First-principles data

splitting of chemisorbed RuH2(PF3) into adsorbed RuH(PF3) and a hydrogen adatom on Al-terminated RuAl(100); rev-vdW-DF2 (remark: this method missed its lab check); ETS − EIS, with the adsorbed reactant as initial state 0.99 eV
CH3Cl(a) → CH3(a) + Cl(a) on the Mo(321) facet; RPBE//rev-vdW-DF2; ETS − EIS, with the adsorbed reactant as initial state 0.27 eV; transition-state level on the energy profile, with the gas-phase reactant as zero 0.01 eV
the reaction AlBrI* → AlI* + Br* on Al-terminated Al3Ta(110); rev-vdW-DF2 (remark: this method missed its lab check); ETS − EIS, with the adsorbed reactant as initial state 0.42 eV
the reaction Ti(NH)I* → TiI* + NH* on N/Ti-terminated TiN(100); r2SCAN+rVV10//rev-vdW-DF2 (remark: the same calculation in rev-vdW-DF2 missed its lab check); ETS − EIS, with the adsorbed reactant as initial state 2.60 eV
the reaction H2* → 2 H* on Al/Sc-terminated Al3Sc(111) precovered with 13.8 Al per nm², 1.16 nm² cell; rev-vdW-DF2 (remark: this method missed its lab check on clean surfaces' barriers; only an estimate, as no saddle converged); ETS − EIS, with the adsorbed reactant as initial state 0.70 eV; activation barrier for the back reaction starting from separately adsorbed products 0.55 eV; transition-state level on the energy profile, with the gas-phase reactant as zero 0.66 eV
CHCO* → CHC* + O* on Rh(111) precovered with 6.0 O/nm², lateral cell area: 1.01 nm²; rev-vdW-DF2 (remark: this method missed its lab check on clean surfaces' barriers; the barrier may be too high, as the path starts above the reactants' lowest state; the layer rearranges into a higher form than its reference, and a lower one may exist); ETS − EIS, with the adsorbed reactant as initial state 2.53 eV; activation barrier for the back reaction starting from separately adsorbed products 1.49 eV; transition-state destabilization relative to the clean surface, both energies referenced to the gas (positive = less stable) 1.24 eV
formation of surface-bound methylcyclopentadienyl and SiCl3 from adsorbed cyclo[C(CH3)(SiCl3)CHCHCHCH] on the Si termination of PtSi(011) (lattice constants b < a < c); optB88-vdW//rev-vdW-DF2 (remark: the same calculation in rev-vdW-DF2 missed its lab check; further bonds break past the saddle); ETS − EIS, with the adsorbed reactant as initial state 1.91 eV; transition-state level on the energy profile, with the gas-phase reactant as zero 0.09 eV
BH2N(C(CH3)(NCH3))(CH3)* → Me-amd* + BH2* on the Ru(0001) surface, Me-amd: N,N'-dimethylacetamidinate; RPBE//rev-vdW-DF2; ETS − EIS, with the adsorbed reactant as initial state 0.70 eV; transition-state level on the energy profile, with the gas-phase reactant as zero -0.64 eV
the reaction CHNC(CH3)NC* → CNC(CH3)NC* + H* on Co/Si-terminated CoSi(100); optB88-vdW//rev-vdW-DF2 (remark: the same calculation in rev-vdW-DF2 missed its lab check); ETS − EIS, with the adsorbed reactant as initial state 0.80 eV
CH3CH2CH(a) → CH3CH2C(a) + H(a) on the Pt(111) facet; rev-vdW-DF2 (remark: this method missed its lab check; the saddle has no imaginary mode on a rigid slab; the saddle is mainly another motion than the bond's breaking); ETS − EIS, with the adsorbed reactant as initial state 0.20 eV
dissociation of adsorbed CH2NH2 into adsorbed CH2NH and H on Si/Ti-terminated C54 TiSi2(131) (a < b < c setting); RPBE//rev-vdW-DF2; ETS − EIS, with the adsorbed reactant as initial state 1.02 eV
the reaction HCHO* → CH2* + O* on Ni/Si-terminated NiSi(010) (axes b < a < c); r2SCAN+rVV10//rev-vdW-DF2 (remark: the same calculation in rev-vdW-DF2 missed its lab check); ETS − EIS, with the adsorbed reactant as initial state 1.46 eV; transition-state level on the energy profile, with the gas-phase reactant as zero -1.31 eV
the reaction Co(CO)2* → Co(CO)* + CO* on Si-terminated CoSi2(111); rev-vdW-DF2 (remark: this method missed its lab check); ETS − EIS, with the adsorbed reactant as initial state 0.05 eV
CHNC(CH3)NC(a) → CNC(CH3)NC(a) + H(a) on the Ni(111) facet; optB88-vdW//rev-vdW-DF2 (remark: the same calculation in rev-vdW-DF2 missed its lab check); ETS − EIS, with the adsorbed reactant as initial state 0.22 eV
SiCl2(CH3)2(a) → SiCl(CH3)2(a) + Cl(a) on the W(110) facet; optB88-vdW//rev-vdW-DF2 (remark: the same calculation in rev-vdW-DF2 missed its lab check); ETS − EIS, with the adsorbed reactant as initial state 0.48 eV; transition-state level on the energy profile, with the gas-phase reactant as zero -0.26 eV
dissociation of adsorbed HfHNCl into adsorbed HfHN and Cl on the Hf/N-terminated HfN(100) surface; RPBE//rev-vdW-DF2 (remark: the program warned about an electronic state); ETS − EIS, with the adsorbed reactant as initial state 0.81 eV
surface reaction TiHI3* → TiI3* + H* on the Al-terminated γ-TiAl(110) surface; RPBE//rev-vdW-DF2; ETS − EIS, with the adsorbed reactant as initial state 0.25 eV
surface dissociation of adsorbed P2 to 2 adsorbed P atoms on the silicon-terminated (10-12) facet of TaSi2; RPBE//rev-vdW-DF2 (remark: the surface itself rearranges); ETS − EIS, with the adsorbed reactant as initial state 0.55 eV
reaction Al(N(CH3)2)Cl* → AlCl* + N(CH3)2* on Al-terminated θ-CuAl2(001); rev-vdW-DF2 (remark: this method missed its lab check; the surface itself rearranges); ETS − EIS, with the adsorbed reactant as initial state 1.06 eV
Ir(CH2CHCH2)* → Ir* + CH2CHCH2* on the Al/Ir-terminated (110) surface of IrAl; rev-vdW-DF2 (remark: this method missed its lab check; DFT didn't follow the whole path); ETS − EIS, with the adsorbed reactant as initial state 1.49 eV
splitting of chemisorbed CH2CHCH into adsorbed CHCHCH and a hydrogen adatom on Si-terminated NiSi2(111); r2SCAN+rVV10//rev-vdW-DF2 (remark: the same calculation in rev-vdW-DF2 missed its lab check); ETS − EIS, with the adsorbed reactant as initial state 1.20 eV
decomposition of adsorbed cyclic CH(O)CHCHCHCH to adsorbed cyclopentadienyl and adsorbed atomic oxygen on the (0001) surface of cobalt; r2SCAN+rVV10//rev-vdW-DF2 (remark: the same calculation in rev-vdW-DF2 missed its lab check); ETS − EIS, with the adsorbed reactant as initial state 0.80 eV
splitting of chemisorbed CNH into adsorbed CN and a hydrogen adatom on Si-terminated NbSi2(10-12); RPBE//rev-vdW-DF2 (remark: the surface itself rearranges); ETS − EIS, with the adsorbed reactant as initial state 1.41 eV
the reaction Mo(NH2)(HF)F* → Mo(NH2)F* + HF* on Mo/N-terminated β-Mo2N(001); r2SCAN+rVV10//rev-vdW-DF2 (remark: the same calculation in rev-vdW-DF2 missed its lab check); ETS − EIS, with the adsorbed reactant as initial state 0.16 eV
surface reaction cyclo[CCCHCHCHCH]* → CCHCHCHCHC* on a Mo3Si(110) surface terminated by Si; rev-vdW-DF2 (remark: this method missed its lab check); ETS − EIS, with the adsorbed reactant as initial state 1.45 eV
reaction cyclo[CH2CH2CHCHCH]* → CpH* + H* on Ni-terminated δ-Ni2Si(100) (axes b < a < c); optB88-vdW//rev-vdW-DF2 (remark: the same calculation in rev-vdW-DF2 missed its lab check); ETS − EIS, with the adsorbed reactant as initial state 0.27 eV
reaction Ru(tmm)(CO)* → Ru(tmm)* + CO* on Ru/Si-terminated CsCl-type RuSi(110), tmm: trimethylenemethane; optB88-vdW//rev-vdW-DF2 (remark: the same calculation in rev-vdW-DF2 missed its lab check); ETS − EIS, with the adsorbed reactant as initial state 0.47 eV
CHCHCHCHCHCH_ad → 2 CHCHCH_ad on Cu(111); RPBE//rev-vdW-DF2; ETS − EIS, with the adsorbed reactant as initial state 1.60 eV
elementary step SiHN(CH3)2* → N(CH3)2* + SiH* on Si-terminated RhSi(011) in the MnP structure (b < a < c setting); optB88-vdW//rev-vdW-DF2 (remark: the same calculation in rev-vdW-DF2 missed its lab check); ETS − EIS, with the adsorbed reactant as initial state 0.57 eV
SiHF(a) → SiH(a) + F(a) on the Ir(111) facet; optB88-vdW//rev-vdW-DF2 (remark: the same calculation in rev-vdW-DF2 missed its lab check); ETS − EIS, with the adsorbed reactant as initial state 1.18 eV